* bare Cu(111), reaction Hf(MeCp)2Me(OMe) → Hf(MeCp)2(OMe)* + Me* (Hf(MeCp)2Me(OMe) = methoxo(methyl)bis(methylcyclopentadienyl)hafnium) at a full inhibitor layer of 3-hexyne (bound by hexyne → C6H9* + ½ H2; 2.7 per nm²), 1.48 nm² cell: r²SCAN+rVV10 (remark: an unconfirmed saddle; the inhibitors move aside, over an unknown barrier) q_B(reacting Cu, TS) from Bader charge analysis 0.35 e, q_B(reacting Hf, TS) from Bader charge analysis 2.09 e, q_B(reacting C, TS) from Bader charge analysis -0.30 e